Computed values

1. ScTaBi (space group I4/mmm): GGA-PBEsol volume per atom 22 Å³ per atom
2. triclinic YBrClI (space group P-1), uniaxial strain ∥ [010]: -1%: RS-DDH computed direct gap Eg,dir 4.148 eV